formula & space group & functional & K$_{0}$ [GPa] \\
\hline
Al$_{4}$As$_{2}$GaSb$_{3}$ & I-4m2 & GGA-PBEsol & 59 \\
PdRuSc$_{2}$ & P4/mmm & HSE & 136 \\
Al$_{2}$As$_{2}$InN & I-4m2 & SevenNet-0 (machine-learned potential) & 82 \\
GaInLi$_{2}$Te$_{4}$ & I-42m & GGA-PBEsol & 29 \\